Calculated properties

TmCo6Ge6 (space group P6/mmm, no. 191)
functional: r2SCAN meta-GGA
DOS at the Fermi level: 0.23 per eV per atom

AgTeO4 (space group P2/m)
functional: r2SCAN+rVV10
Bader volume averaged over Ag sites: 14.8 Å³
Bader volume averaged over Te sites: 9.4 Å³
Bader volume averaged over O sites: 13.6 Å³

CoNb$_2$S$_4$ (space group Pnnm)
functional: r2SCAN meta-GGA
G-modulus: 71.5 GPa
Young's modulus: 174 GPa
Poisson's ratio: 0.21
mass per unit volume: 5.30 g/cm3
bulk modulus −V(∂P/∂V): 99.2 GPa
universal anisotropy index (5G_V/G$_R$ + K$_V$/K$_R$ − 6): 0.10

ScMgAu (space group P$\bar{6}$2m)
functional: r2SCAN meta-GGA
calculated E$_{gap}$: 0.00 eV

Bi$_3$O$_3$(PO$_4$) (space group C2/m)
functional: HSE06 hybrid DFT
calculated smallest direct gap: 3.68 eV
calculated band gap including spin-orbit coupling: 3.02 eV
calculated direct band gap with SOC: 3.32 eV

Sr$_3$Zn (space group Pnma)
functional: r2SCAN meta-GGA
DOS at the Fermi level: 0.81 per eV per atom

Co$_3$Rh$_2$Pt$_2$ (space group C2/m)
functional: r2SCAN meta-GGA
DOS at the Fermi level: 0.94 per eV per atom

NaPtIrO$_4$ (space group Imma)
functional: r2SCAN meta-GGA
m$_h$* along b: 1.7 m₀
c-axis hole effective mass: 2.0 m₀
hole effective mass along a: 3.6 m₀

MgHfB$_4$ (space group P6/mmm)
functional: r2SCAN meta-GGA
hafnium 5d occupation number per atom: 2.9
centroid of the occupied Hf 5d PDOS (E$_F$ = 0): -4.06 eV
boron 2p occupation number per atom: 2.7
centroid of the occupied B 2p PDOS (E$_F$ = 0): -4.45 eV

Y$_2$Rh$_2$Sb (space group Immm)
functional: r2SCAN meta-GGA
R at λ = 450 nm: 47 %
R at λ = 550 nm: 48 %
R at λ = 633 nm: 43 %
R at λ = 650 nm: 42 %

Ti5Mn4Ag (space group P4/mmm)
functional: r2SCAN meta-GGA
real part of the dielectric function at 633 nm: 7.7
imaginary part of the relative permittivity at 633 nm: 23

Y$_8$Si$_3$Te$_3$S (space group R$\bar{3}$m)
functional: r2SCAN+rVV10
interband imaginary permittivity ε″ at 3 eV: 7.5
interband imaginary permittivity ε″ at 5 eV: 7.7

Er2Fe2Si2C (space group C2/m)
functional: r2SCAN meta-GGA
maximum atomic-sphere spin moment excluding 4f moments: 1.36 μB

PbC2O4 (space group P-1)
functional: r2SCAN+rVV10
elastic modulus c$_{24}$: 19.9 GPa
elastic modulus c$_{25}$: 0.3 GPa
elastic modulus c$_{26}$: -21.2 GPa
elastic modulus c$_{34}$: 0.1 GPa
elastic modulus c$_{35}$: 6.4 GPa
elastic modulus c$_{36}$: -1.0 GPa

C$_{16}$H$_{12}$CoN$_8$ (space group P$\bar{1}$)
functional: r2SCAN+rVV10
N–H nearest-neighbor distance: 1.02 Å
C–H nearest-neighbor distance: 1.08 Å
C–N nearest-neighbor distance: 1.17 Å
smallest carbon–carbon separation d$_{min}$: 1.38 Å
Co–N nearest-neighbor distance: 2.06 Å

NbAsPCl13 (space group Cmc21)
functional: r2SCAN+rVV10
niobium 4d occupation number per atom: 3.4
arsenic 4s occupation number per atom: 1.8
band center ε_4s − E$_{VBM}$ of occupied As states: -8.97 eV
arsenic 4p occupation number per atom: 2.3
phosphorus 3p occupation number per atom: 2.5
chlorine 3p occupation number per atom: 5.3

C10H12Cl2N2Si (space group C2/c)
functional: r2SCAN+rVV10 shifted to the HSE06 gap
photon energy hν at the 1 per micron onset of direct absorption: 4.60 eV
calculated absorption edge offset above E$_g$: 0.02 eV
photon energy hν at the 10 per micron onset of direct absorption: 5.20 eV
direct optical absorption coefficient α at λ = 589 nm: 0.00 per μm
ideal PCE at 0.5 μm absorber thickness (direct transitions only): 0.0 %

HfTaAs (space group Pnma)
functional: r2SCAN meta-GGA
arsenic 4p occupation number per atom: 3.6
centroid of the occupied As 4p PDOS (E$_F$ = 0): -5.20 eV

La$_8$CoNiIr$_2$ (space group Cmmm), 193Ir Mössbauer spectroscopy
functional: r2SCAN meta-GGA
Ir Mössbauer shift δ (w.r.t. Ir metal): 3.79 mm/s

BaPd$_5$Ge$_2$ (space group Immm)
functional: r2SCAN meta-GGA
G-modulus: 38.2 GPa
Young's modulus: 101 GPa
Poisson's ratio: 0.32
mass per unit volume: 9.07 g/cm3
bulk modulus −V(∂P/∂V): 94.3 GPa
universal anisotropy index (5G_V/G$_R$ + K$_V$/K$_R$ − 6): 0.51

Y4AlS3 (space group Cmmm)
functional: r2SCAN meta-GGA
unscreened Drude plasma energy: 3.56 eV
smallest eigenvalue of the unscreened plasma frequency tensor: 3.09 eV
energy of the lowest-lying plasmon: 12.58 eV
plasmonic FOM (−Re ε/Im ε) at 633 nm: 0.11
percentage of solar radiation absorbed by an opaque slab: 51 %
daylight transmission at 10 nm thickness: 44 %

LaNiSb (space group I4$_1$md)
functional: r2SCAN meta-GGA
density of states at the Fermi level with spin-orbit coupling: 0.55 per eV per atom

BaSi$_2$As$_2$ (space group P4$_2$mc)
functional: r2SCAN+rVV10
electron effective mass in the ab plane: 0.38 m₀
conduction-band effective mass along c: 1.3 m₀

TiPdSi (space group P2$_1$/m)
functional: r2SCAN meta-GGA
400–700 nm absorption cross section per volume of a sphere in water in the small-particle limit: 14 μm²/μm³
700–1350 nm absorption cross section per volume of a sphere in water in the small-particle limit: 3.4 μm²/μm³